monoclinic PtNb2S7 in C2/m, No. 12
functional: r2SCAN+D4
ΔE_f: -0.8 eV/atom

orthorhombic ZnPrCsSe3 in Cmcm, No. 63
functional: r2SCAN+rVV10
ΔE_f: -1.6 eV/atom

tetragonal PdTi5 in P4/mmm, No. 123
functional: r2SCAN+rVV10
ΔE_f: -0.2 eV/atom

tetragonal Sn7RhBa24O40 in I-4, No. 82
functional: r2SCANh
ΔE_f: -2.5 eV/atom

tetragonal NiTi2B2 in P4/mbm, No. 127
functional: r²SCAN
ΔE_f: -0.8 eV/atom

rhombohedral PmHO in R-3m, No. 166
functional: vdW-DF3-opt2
ΔE_f: -2.3 eV/atom

monoclinic NiFe15P64 in C2, No. 5
functional: r²SCAN
ΔE_f: -0.3 eV/atom

orthorhombic ordered Mg0.75Zn0.25S in Pmn21, No. 31, NSP calculation
functional: r²SCAN
ΔE_f: -1.5 eV/atom

orthorhombic Sn3La6O2 in Cmmm, No. 65
functional: r²SCAN
ΔE_f: -1.6 eV/atom

monoclinic Lu3GdS6 in P21/m, No. 11
functional: r²SCAN
ΔE_f: -2.3 eV/atom

monoclinic Zr3AsTe3 in P21/m, No. 11
functional: GGA-PBEsol
ΔE_f: -1.0 eV/atom

orthorhombic Rh2SrB2 in Fddd, No. 70
functional: GGA-PBEsol
ΔE_f: -0.6 eV/atom

monoclinic Ga3SiCN3 in Pm, No. 6
functional: r²SCAN
ΔE_f: -0.6 eV/atom

Tb4CuS3 in Cmmm
functional: r²SCAN
ΔE_f: -1.8 eV/atom

rocksalt YN
functional: r2SCAN+rVV10
ΔE_f: -2.0 eV/atom
measured: formation enthalpy -71.5 kcal/mol (fcc, 298 K)

orthorhombic GaCuMg in Amm2, No. 38
functional: r²SCAN
ΔE_f: -0.2 eV/atom